Calculated properties

## Ga$_{6}$TeS$_{2}$Se$_{3}$, two-dimensional crystal
PET-OMAD-S (machine-learned potential) results
remark: doubtful: the cell and its end members may not have kept one structure
E$_{mix}$ (reference: Ga$_{2}$TeSe and Ga$_{2}$SSe sheets of the same type): -8.327 meV per atom